Computed values

We ran DFT-r2SCAN on ScZr2Ni (Cmcm) and found that its number of electrons in occupied 3d states per Sc atom is 1.7, its barycentre of the filled part of the Sc 3d band referenced to the Fermi energy is -1.38 eV, its number of electrons in occupied 4d states per Zr atom is 3.3, its barycentre of the filled part of the Zr 4d band referenced to the Fermi energy is -1.49 eV, its number of electrons in occupied 3d states per Ni atom is 8.8 and its barycentre of the filled part of the Ni 3d band referenced to the Fermi energy is -2.41 eV. We ran DFT-r2SCAN on Hf3ZrMn8 (R3m) and found that its number of electrons in occupied 5d states per Hf atom is 3.2, its barycentre of the filled part of the Hf 5d band referenced to the Fermi energy is -1.96 eV, its number of electrons in occupied 4d states per Zr atom is 3.3, its barycentre of the filled part of the Zr 4d band referenced to the Fermi energy is -1.88 eV, its number of electrons in occupied 3d states per Mn atom is 5.7 and its barycentre of the filled part of the Mn 3d band referenced to the Fermi energy is -2.81 eV. We ran DFT-r2SCAN on Cs2 La1 O12 U3 (R-3m) and found that its number of electrons in occupied 5p states per Cs atom is 6.0, its barycentre of the filled part of the Cs 5p band referenced to the Fermi energy is -6.91 eV, its number of electrons in occupied 5d states per La atom is 1.0, its barycentre of the filled part of the La 5d band referenced to the Fermi energy is -2.67 eV, its number of electrons in occupied 4f states per La atom is 0.2 and its barycentre of the filled part of the La 4f band referenced to the Fermi energy is -1.70 eV. When Al2 Ge1 H2 O6 (C2/c) is calculated with DFT-r2SCAN, the number of electrons in occupied 2p states per O atom is 5.1, the occupied O 2p band centre relative to the VBM is -2.46 eV, the number of electrons in occupied 1s states per H atom is 0.3 and the occupied H 1s band centre relative to the VBM is -5.88 eV. We ran DFT-r2SCAN on Ge2 Mg8 Pt1 (C2/m) and found that its number of electrons in occupied 5d states per Pt atom is 9.5, its barycentre of the filled part of the Pt 5d band referenced to the Fermi energy is -3.66 eV, its number of electrons in occupied 4s states per Ge atom is 1.8, its barycentre of the filled part of the Ge 4s band referenced to the Fermi energy is -8.85 eV, its number of electrons in occupied 4p states per Ge atom is 4.5 and its barycentre of the filled part of the Ge 4p band referenced to the Fermi energy is -2.97 eV. We ran r2SCAN+U on As1 O5 W1 (C2/c) and found that its number of electrons in occupied 5d states per W atom is 3.2, its occupied W 5d band centre relative to the VBM is -5.18 eV, its number of electrons in occupied 4s states per As atom is 0.5, its occupied As 4s band centre relative to the VBM is -10.73 eV, its number of electrons in occupied 4p states per As atom is 1.1 and its occupied As 4p band centre relative to the VBM is -6.78 eV. When Ca1 Ga2 Te4 (I-4) is calculated with r2SCAN+rVV10, the number of electrons in occupied 4s states per Ga atom is 1.1, the occupied Ga 4s band centre relative to the VBM is -6.61 eV, the number of electrons in occupied 4p states per Ga atom is 1.9, the number of electrons in occupied 5s states per Te atom is 1.7, the occupied Te 5s band centre relative to the VBM is -10.36 eV and the number of electrons in occupied 5p states per Te atom is 4.5. When Ca2 Ga4 Pd3 (Fmmm) is calculated with DFT-r2SCAN, the number of electrons in occupied 4d states per Pd atom is 9.4, the barycentre of the filled part of the Pd 4d band referenced to the Fermi energy is -3.37 eV, the number of electrons in occupied 4s states per Ga atom is 1.3, the barycentre of the filled part of the Ga 4s band referenced to the Fermi energy is -6.06 eV, the number of electrons in occupied 4p states per Ga atom is 2.2 and the barycentre of the filled part of the Ga 4p band referenced to the Fermi energy is -2.86 eV. We ran DFT-r2SCAN on PtIn3 (Cmcm) and found that its number of electrons in occupied 5d states per Pt atom is 9.0, its barycentre of the filled part of the Pt 5d band referenced to the Fermi energy is -3.68 eV, its number of electrons in occupied 5s states per In atom is 1.1, its barycentre of the filled part of the In 5s band referenced to the Fermi energy is -5.54 eV, its number of electrons in occupied 5p states per In atom is 1.9 and its barycentre of the filled part of the In 5p band referenced to the Fermi energy is -3.87 eV. When Na4Au2AsP (Amm2) is calculated with DFT-r2SCAN, the number of electrons in occupied 3p states per P atom is 4.4 and the occupied P 3p band centre relative to the VBM is -2.11 eV. When F6 Hg3 O2 Pu1 (Cmmm) is calculated with r2SCAN+rVV10, the number of electrons in occupied 5d states per Hg atom is 9.8, the occupied Hg 5d band centre relative to the VBM is -5.09 eV, the number of electrons in occupied 6d states per Pu atom is 1.2, the occupied Pu 6d band centre relative to the VBM is -4.89 eV, the number of electrons in occupied 5f states per Pu atom is 4.7 and the occupied Pu 5f band centre relative to the VBM is -1.25 eV. We ran DFT-r2SCAN on Ag4 Au5 Zn1 (P4/mmm) and found that its number of electrons in occupied 4d states per Ag atom is 9.9, its barycentre of the filled part of the Ag 4d band referenced to the Fermi energy is -4.63 eV, its number of electrons in occupied 5d states per Au atom is 9.8, its barycentre of the filled part of the Au 5d band referenced to the Fermi energy is -4.54 eV, its number of electrons in occupied 3d states per Zn atom is 10 and its barycentre of the filled part of the Zn 3d band referenced to the Fermi energy is -7.99 eV. When C18H15BrNO3P (P-1) is calculated with r2SCAN+rVV10, the number of electrons in occupied 2p states per O atom is 4.7, the occupied O 2p band centre relative to the VBM is -4.76 eV, the number of electrons in occupied 2p states per N atom is 4.1, the occupied N 2p band centre relative to the VBM is -5.75 eV, the number of electrons in occupied 4p states per Br atom is 5.0 and the occupied Br 4p band centre relative to the VBM is -2.40 eV. When ZrPdSb (Pnma) is calculated with DFT-r2SCAN, the number of electrons in occupied 5p states per Sb atom is 3.6 and the barycentre of the filled part of the Sb 5p band referenced to the Fermi energy is -4.23 eV. We ran DFT-r2SCAN on B1 Cl5 Sc2 Y2 (C2/m) and found that its number of electrons in occupied 3p states per Cl atom is 5.4 and its barycentre of the filled part of the Cl 3p band referenced to the Fermi energy is -6.26 eV. We ran r2SCAN+rVV10 on Rb2Cd2TeSe2 (C2/m) and found that its number of electrons in occupied 4p states per Rb atom is 6.0, its occupied Rb 4p band centre relative to the VBM is -11.72 eV, its number of electrons in occupied 4d states per Cd atom is 10, its occupied Cd 4d band centre relative to the VBM is -8.96 eV, its number of electrons in occupied 5s states per Te atom is 1.8 and its occupied Te 5s band centre relative to the VBM is -10.33 eV.